{"compound": "one excess Ti atom in hydrogenated a-SiN at 20 at.% H", "system": "defect charge +2, E_F at mid-gap, mean over cells (lowest-energy site in each)", "method": "r2SCAN+rVV10 on r2SCAN geometries", "remark": "not checked against measurements; the glass is a bond-switching model", "solution energy (against bulk Ti) [eV]": 0.58, "solution energy (against a free Ti atom) [eV]": -4.30}
{"compound": "excess Rh atom dissolved in OSG (SiCOH) with 1 methyl : 3 Si", "system": "charge state q = 0, lowest-energy site per supercell, averaged over supercells", "method": "r²SCAN", "remark": "not checked against measurements; the glass is a bond-switching model", "solution energy (against bulk Rh) [eV]": 3.17, "solution energy (against a free Rh atom) [eV]": -2.24}
{"compound": "W2N", "space_group": "No. 141", "system": "Si-on-W substitution", "method": "optB86b-vdW on r2SCAN geometries", "remark": "not checked against measurements; the host's order may not be its lowest", "solution energy (against bulk Si and bulk W) [eV]": 0.27}
{"compound": "Ni2Si", "space_group": "No. 62", "system": "vanadium-on-Ni substitution, energetically preferred site among the inequivalent ones", "method": "optB86b-vdW on r2SCAN geometries", "remark": "not checked against measurements", "solution energy (against bulk V and bulk Ni) [eV]": 0.65}
{"compound": "Ni3Si", "space_group": "No. 221", "system": "In-on-Si substitution", "method": "PBEsol on r2SCAN geometries", "remark": "not checked against measurements", "solution energy (against bulk In and bulk Si) [eV]": 2.20}
{"compound": "ZrC", "space_group": "No. 225", "system": "interstitial Nb", "method": "r²SCAN", "remark": "not checked against measurements", "solution energy (against bulk Nb) [eV]": 8.17}
{"compound": "HfN", "space_group": "No. 225", "system": "I at a vacancy trap on the N sublattice, I adjacent to 6 Hf and 12 N, including the cost of creating the vacancy, HI as I source with H2 as by-product, elemental reservoir for the removed N", "method": "PBEsol on rescaled r2SCAN geometries", "remark": "not checked against measurements; the small cell strains the trapped impurity, raising its energy", "solution energy (without zero-point energy) [eV]": 11.19, "solution energy (with zero-point energy from r2SCAN) [eV]": 11.22}
{"compound": "Ni2Al3", "space_group": "No. 164", "system": "Li-on-Al substitution, energetically preferred site among the inequivalent ones", "method": "RPBE on r2SCAN geometries", "remark": "not checked against measurements", "solution energy (against bulk Li and bulk Al) [eV]": 1.26}
{"compound": "Ta5N6", "space_group": "P63/mcm", "system": "Ca on Ta's site, the lowest of the inequivalent sites", "method": "RPBE on r2SCAN geometries", "remark": "not checked against measurements", "solution energy (against bulk Ca and bulk Ta) [eV]": -0.56}
{"compound": "Ru2Al3", "space_group": "No. 139", "system": "Sb-on-Ru substitution", "method": "PBEsol on r2SCAN geometries", "remark": "not checked against measurements", "solution energy (against bulk Sb and bulk Ru) [eV]": 2.96}
{"compound": "TaC", "space_group": "Fm-3m", "system": "Br trapped at a vacancy of C, Br next to 6 Ta and 12 C, including the vacancy's formation, Br taken from HBr with release of H2, removed C referred to the pure element", "method": "PBEsol on rescaled r2SCAN geometries", "remark": "not checked against measurements", "solution energy (without zero-point energy) [eV]": 5.71, "solution energy (with zero-point energy from r2SCAN) [eV]": 5.72}
{"compound": "NbB2", "space_group": "No. 191", "system": "O at a vacancy trap on the Nb sublattice, O coordinated by 2 B, vacancy formation energy included, O referenced to O2 gas and removed Nb to elemental Nb", "method": "r2SCAN+rVV10 on rescaled r2SCAN geometries", "remark": "not checked against measurements; the real crystal is probably full of vacancies, unlike this ideal one", "solution energy (without zero-point energy) [eV]": 1.79, "solution energy (with zero-point energy from r2SCAN) [eV]": 1.86}